crystal & symmetry & functional & result \\
\hline
ScZrCoCu & F-43m & r²SCAN & imaginary part of the interband dielectric function at 0.5 eV 65; imaginary part of the interband dielectric function at 0.75 eV 35; imaginary part of the interband dielectric function at 1 eV 22; imaginary part of the interband dielectric function at 1.25 eV 15; imaginary part of the interband dielectric function at 1.5 eV 15; imaginary part of the interband dielectric function at 2 eV 16 \\
orthorhombic Ca$_2$Ag$_4$In$_3$ & Cmce, #64 & r²SCAN & Re ε$_r$ at 633 nm wavelength -15; imaginary permittivity ε″ at 633 nm 12 \\
orthorhombic SnTe$_2$ (tin ditelluride) & Ibam, #72 & r2SCAN+rVV10 & electron effective mass along the b axis 0.25 mₑ; effective electron mass in the c direction 0.32 mₑ; m$_e$* along a 0.39 mₑ \\
ScZrPdAu & Pmm2 & r²SCAN & plasma energy 3.61 eV; RMS Fermi velocity 3.67 ×10⁵ m/s; ρ$_{0λ}$ product 15.2 ×10⁻¹⁶ Ω m²; smallest intraband plasma frequency 2.58 eV; max. plasma freq. 4.56 eV; ρ$_{0λ}$ along the best axis 10.4 ×10⁻¹⁶ Ω m² \\
cubic HfMn$_4$Sn & F$\bar{4}$3m, #216 & r²SCAN & plasma energy 2.14 eV; RMS Fermi velocity 2.08 ×10⁵ m/s; ρ$_{0λ}$ product 24.0 ×10⁻¹⁶ Ω m² \\
TbAu2Al2 & P4/nmm & r²SCAN & modulus of rigidity 39.9 GPa; Young's modulus E 107 GPa; Poisson's ratio σ 0.34; crystal density 10.3 g/cm3; bulk modulus B 114 GPa; elastic anisotropy (universal index) 0.18 \\
rhombohedral Y$_3$Ir$_8$Cu & R3m, #160 & r²SCAN & nearest-neighbour Ir–Ir distance 2.61 Å; shortest Ir–Cu distance 2.75 Å; shortest Y–Ir distance 2.98 Å \\
cubic TaAu$_3$Po$_4$ & P$\bar{4}$3m, #215 & HSE06 & computed energy gap 1.00 eV \\
monoclinic C$_6$H$_{16}$Cl$_4$N$_2$Pb & P2$_1$/c, #14 & r2SCAN+rVV10 & shortest N–H distance 1.03 Å; shortest H–C distance 1.08 Å; shortest H–Cl distance 2.13 Å; shortest Pb–Cl distance 2.86 Å \\
rhombohedral KErTe$_2$ & R$\bar{3}$m, #166 & r2SCAN+rVV10 & shortest Er–Te distance 3.06 Å; shortest K–Te distance 3.47 Å \\
monoclinic AgCoF$_5$ & C2/m, #12 & r2SCAN+U & magnetization M 0.00 Bohr magnetons per atom \\
orthorhombic C$_6$H$_{16}$Cl$_2$N$_{12}$O & Cmc2$_1$, #36 & r2SCAN with spin–orbit coupling & hole-band spin splitting 1 meV; CB spin splitting 0.00 meV \\
Sc2FeCo2 & Immm & r²SCAN & electric field gradient (EFG) V$_{zz}$ at cobalt nuclei 4.49 ×10²¹ V/m²; quadrupole asymmetry parameter for cobalt 0.10; magnitude of the Co quadrupole coupling constant 45.6 MHz; highest nuclear quadrupole resonance frequency of cobalt 9.76 MHz \\
rhombohedral Tl$_2$BaTe$_2$ & R$\bar{3}$m, #166 & r2SCAN+rVV10 & conduction-band effective mass parallel to the ab plane 0.32 mₑ; effective electron mass in the c direction 0.95 mₑ \\
tetragonal SrLa$_4$Ag$_5$ & P4/mmm, #123 & r²SCAN & wavelength of the reflectance dip 600 nm; reflectance at the dip minimum 49 % \\
SrAuZn2Ga & Imm2 & r²SCAN & Fermi-level DOS projected onto Sr 4d orbitals (per eV per Sr atom) 0.81; Fermi-level DOS projected onto Au 5d orbitals (per eV per Au atom) 0.095; Fermi-level DOS projected onto Zn 3d orbitals (per eV per Zn atom) 0.010; Fermi-level DOS projected onto Ga 4s orbitals (per eV per Ga atom) 0.053; Fermi-level DOS projected onto Ga 4p orbitals (per eV per Ga atom) 0.72 \\